First-principles data

| Crystal | Symmetry | Case | Theory | Remark | Result |
|---|---|---|---|---|---|
| platinum dialuminide | No. 225 | CaF2-type, under uniaxial tensile stress along [210] | r2SCAN | past the first instability in r2SCAN | [001] lateral strain at a longitudinal tensile strain of 25% -7.6 %; [001] lateral strain at a longitudinal tensile strain of 27.5% -7.9 %; [001] lateral strain at a longitudinal tensile strain of 30% -8.2 %; [001] lateral strain at a longitudinal tensile strain of 32.5% -8.5 %; [001] lateral strain at a longitudinal tensile strain of 35% -8.7 %; [001] lateral strain at a longitudinal tensile strain of 37.5% -8.8 % |
| scandium trialuminide | No. 221 | L12 phase, under P = 4 GPa, tensile loading along [100], remaining stress components relaxed, stress and strain referred to the hydrostatically compressed state | r2SCAN | - | transverse strain ε<sub>⊥</sub> orthogonal to [010] and the load under an applied tensile strain of 1% -0.2 %; transverse strain ε<sub>⊥</sub> orthogonal to [010] and the load under an applied tensile strain of 2.5% -0.4 %; transverse strain ε<sub>⊥</sub> orthogonal to [010] and the load under an applied tensile strain of 5% -0.8 %; transverse strain ε<sub>⊥</sub> orthogonal to [010] and the load under an applied tensile strain of 7.5% -1.1 %; transverse strain ε<sub>⊥</sub> orthogonal to [010] and the load under an applied tensile strain of 10% -1.5 %; transverse strain ε<sub>⊥</sub> orthogonal to [010] and the load under an applied tensile strain of 12.5% -1.8 % |
| ruthenium | No. 194 | ordered alloy with platinum at a site fraction x = 1/16 on the ruthenium sublattice, cell formula Ru<sub>15</sub>Pt, SG P-6m2, charge 0, tensile axis [0001], other σ<sub>ij</sub> = 0 | r2SCAN | - | [2-1-10] lateral strain at a longitudinal tensile strain of 12.5% -2.3 %; [2-1-10] lateral strain at a longitudinal tensile strain of 15% -2.7 % |
| molybdenum | No. 229 | ordered alloy with iron at a site fraction x = 1/16 on the molybdenum sublattice, neutral Mo<sub>15</sub>Fe supercell, space group Pm-3m, uniaxial tension along [100], transverse stresses relaxed | r2SCAN | - | [010] lateral strain at a longitudinal tensile strain of 1% -0.3 %; [010] lateral strain at a longitudinal tensile strain of 2.5% -0.6 %; [010] lateral strain at a longitudinal tensile strain of 5% -1.3 %; [010] lateral strain at a longitudinal tensile strain of 7.5% -1.9 %; [010] lateral strain at a longitudinal tensile strain of 10% -2.6 %; [010] lateral strain at a longitudinal tensile strain of 11.2% -3.0 % |
| pentatitanium trisilicide | No. 193 | structure type Mn<sub>5</sub>Si<sub>3</sub>, tensile axis ∥ [0001], other σ<sub>ij</sub> = 0 | r2SCAN | run without spin, though a magnetic state lies lower at the highest stress; past the first instability in r2SCAN | transverse strain ε<sub>⊥</sub> orthogonal to [2-1-10] and the load under an applied tensile strain of 25% -3.4 %; transverse strain ε<sub>⊥</sub> orthogonal to [2-1-10] and the load under an applied tensile strain of 27.5% -4.0 % |
| nickel trialuminide | No. 62 | D0_11 (Fe3C-type), axes ordered c < a < b, [100] tensile loading, lateral stresses relaxed to zero | r2SCAN | - | [010] lateral strain at a longitudinal tensile strain of 1% -0.3 %; [010] lateral strain at a longitudinal tensile strain of 2.5% -0.6 %; [010] lateral strain at a longitudinal tensile strain of 5% -1.1 %; [010] lateral strain at a longitudinal tensile strain of 7.5% -1.5 %; [010] lateral strain at a longitudinal tensile strain of 10% -1.9 %; [010] lateral strain at a longitudinal tensile strain of 12.5% -2.3 % |
| copper | No. 225 | ordered alloy with magnesium at a site fraction x = 1/16 on the copper sublattice, neutral Im-3m Cu<sub>15</sub>Mg cell, [110] uniaxial tensile loading, all other stresses relaxed to zero | r2SCAN | - | [001] lateral strain at a longitudinal tensile strain of 1% -0.9 %; [001] lateral strain at a longitudinal tensile strain of 2.5% -2.2 %; [001] lateral strain at a longitudinal tensile strain of 5% -4.6 %; [001] lateral strain at a longitudinal tensile strain of 6.2% -6.0 %; [001] lateral strain at a longitudinal tensile strain of 7% -6.8 %; [001] lateral strain at a longitudinal tensile strain of 7.5% -7.4 % |
| tantalum nitride | No. 189 | ε phase, uniaxial tension along [2-1-10], other stresses relaxed | r2SCAN | - | transverse strain ε<sub>⊥</sub> orthogonal to [0001] and the load under an applied tensile strain of 20.9% -5.4 %; transverse strain ε<sub>⊥</sub> orthogonal to [0001] and the load under an applied tensile strain of 21.2% -5.5 %; transverse strain ε<sub>⊥</sub> orthogonal to [0001] and the load under an applied tensile strain of 22.5% -5.7 % |